barium zinc oxysulfide (space group Cmcm), 300 K
functional: r2SCAN
phonon frequency below which 50% of the heat is carried for a grain size of 100 nm: 61 cm⁻¹
phonon frequency below which 90% of the heat is carried for a grain size of 100 nm: 218 cm⁻¹

Fe₂Al₃Si₃ (space group P2₁/c)
functional: r2SCAN
average phonon frequency of the Fe atoms: 262 cm⁻¹
average phonon frequency of the Al atoms: 284 cm⁻¹
average phonon frequency of the Si atoms: 304 cm⁻¹

YZnGe (space group P6₃/mmc), conduction electrons
functional: r2SCAN+SOC
remark: The undoped crystal's own electrons and holes change the coefficient by 10 μV/K or more up to 10²¹ per cm³ at 300 K, up to 10²¹ at 600 K and up to 10²¹ at 900 K, and the second set's often at heavier doping and lower temperature too. Those values hang on the overlap, and on giving electrons and holes the same relaxation time. r2SCAN can close a real gap. HSE06 gives these bands no gap
thermopower S with 1e+18 carriers/cm³ at 900 K: -17 uV/K
thermopower S with 1e+19 carriers/cm³ at 900 K: -17 uV/K
thermopower S with 1e+20 carriers/cm³ at 900 K: -17 uV/K
thermopower S with 1e+21 carriers/cm³ at 900 K: -15 uV/K

La₂SnO₅ (space group Pnma)
functional: r2SCAN
first-neighbor distance r(Sn–O): 2.05 Å
first-neighbor distance r(La–O): 2.31 Å